Crystal	Symmetry	Functional	Result	experiment
coulsonite (FeV2O4)	-	BLYP	C33 212 GPa; C44 54.2 GPa; C66 54.2 GPa	-
NaMgF3	Pnma	DFT-LDA	rigidity modulus μ of the isotropic aggregate 47.2 GPa; Young's modulus (isotropic average) 119 GPa; Poisson coefficient ν in the isotropic approximation 0.265; C11 159 GPa; C12 49.3 GPa; C13 62.6 GPa	shear modulus = 46.7 GPa (orthorhombic perovskite, single crystal, 298 K, isotropic average)